DFT results

| crystal | system | functional | remark | energy relative to the polar Pca21 film [meV per formula unit] |
|---|---|---|---|---|
| antipolar orthorhombic (Pbca) HfO2 with Ba on 3.12% of the cation sites and compensating vacancies on 1.56% of the O sites | clamped to the polar phase's (001) plane at -3% biaxial strain, in its own lowest orientation, one quasi-random Hf31BaO63 cell | LDA | not checked against measurements | -91.2 |
| titanium-doped Hf₀.₅Zr₀.₅O₂ in the polar Pca2_1 phase, Ti on 6.25% of cation sites | clamped to the polar phase's (001) plane at -3% biaxial strain, in its own lowest orientation, one quasi-random Hf15Zr15Ti2O64 cell | HSE06 on r²SCAN+rVV10 geometries | not checked against measurements | -64.7 |
| polar orthorhombic (Pca21) HfO2 | clamped to the polar phase's (111) plane at +1% biaxial strain, in its own lowest orientation | HSE06 on r²SCAN+rVV10 geometries | not checked against measurements | 0.0 |
| orthorhombic antipolar polymorph of Hf₀.₅Zr₀.₅O₂ with Pbca symmetry | clamped to the polar phase's (111) plane at +2% biaxial strain, in its own lowest orientation, one quasi-random Hf16Zr16O64 cell | r2SCAN | not checked against measurements | -0.8 |
| polar o-Hf₀.₅Zr₀.₅O₂ with 6.25% of the cations replaced by La and 1.56% of the O sites left vacant as compensation | clamped to the polar phase's (001) plane at +2% biaxial strain, in its own lowest orientation, one quasi-random Hf15Zr15La2O63 cell | r²SCAN+rVV10 | not checked against measurements | -14.9 |
| Ge-substituted ZrO₂ (monoclinic, P21/c) with a Ge cation fraction of 6.25% | clamped to the polar phase's (001) plane at -2% biaxial strain, in its own lowest orientation, one quasi-random Zr30Ge2O64 cell | LDA | not checked against measurements | -34.0 |
| monoclinic (P21/c) ZrO2 with Y on 6.25% of the cation sites and Ta on 6.25% of the cation sites | clamped to the polar phase's (001) plane at +2% biaxial strain, in its own lowest orientation, one quasi-random Zr28Y2Ta2O64 cell | LDA | not checked against measurements | -65.5 |
| tetragonal (P42/nmc) Hf0.5Zr0.5O2 with Y on 6.25% of the cation sites and compensating vacancies on 1.56% of the O sites | clamped to the polar phase's (111) plane at +2% biaxial strain, in its own lowest orientation, one quasi-random Hf15Zr15Y2O63 cell | LDA | the same calculation in r2SCAN+rVV10 missed its lab check; the tetragonal cell is distorted, and is tetragonal only on average | -4.8 |
| polar orthorhombic (Pca21) ZrO2 with Ca on 3.12% of the cation sites and compensating vacancies on 1.56% of the O sites | clamped to the polar phase's (111) plane at -2% biaxial strain, in its own lowest orientation, one quasi-random Zr31CaO63 cell | r²SCAN+rVV10 | not checked against measurements | 0.0 |
| antipolar o-Hf₀.₅Zr₀.₅O₂ (Pbca) with 3.12% Ca cation substitution compensated by 1.56% vacancies on the O sublattice | clamped to the polar phase's (111) plane at -1% biaxial strain, in its own lowest orientation, one quasi-random Zr16Hf15CaO63 cell | HSE06 on r²SCAN+rVV10 geometries | not checked against measurements | -12.8 |
| monoclinic (P21/c) ZrO2 | clamped to the polar phase's (001) plane at 0% biaxial strain, in its own lowest orientation | r2SCAN | not checked against measurements | -43.7 |
| antipolar orthorhombic (Pbca) Hf0.5Zr0.5O2 with Ge on 6.25% of the cation sites | clamped to the polar phase's (111) plane at +2% biaxial strain, in its own lowest orientation, one quasi-random Hf15Zr15Ge2O64 cell | LDA | not checked against measurements | 26.8 |
| P21/c Hf₀.₅Zr₀.₅O₂ with 6.25% of the cations replaced by Ga, charge-balanced by O vacancies at 1.56% site concentration | clamped to the polar phase's (001) plane at +2% biaxial strain, in its own lowest orientation, one quasi-random Hf15Zr15Ga2O63 cell | LDA | not checked against measurements | -68.6 |
| polar orthorhombic (Pca21) Hf0.5Zr0.5O2 with Sc on 6.25% of the cation sites and compensating vacancies on 1.56% of the O sites | clamped to the polar phase's (111) plane at +3% biaxial strain, in its own lowest orientation, one quasi-random Hf15Zr15Sc2O63 cell | PBEsol | not checked against measurements | 0.0 |
| antipolar o-HfO₂ (Pbca) with 3.12% Mg cation substitution compensated by 1.56% vacancies on the O sublattice | clamped to the polar phase's (111) plane at -1% biaxial strain, in its own lowest orientation, one quasi-random Hf31MgO63 cell | HSE06 on r²SCAN+rVV10 geometries | not checked against measurements | -14.8 |
| scandium-doped tetragonal ZrO₂ (space group P42/nmc) with Sc on 6.25% of its cation sites and compensating vacancies on 1.56% of its O sites | clamped to the polar phase's (111) plane at -1% biaxial strain, in its own lowest orientation, one quasi-random Zr30Sc2O63 cell | PBEsol | the same calculation in r2SCAN+rVV10 missed its lab check | 4.5 |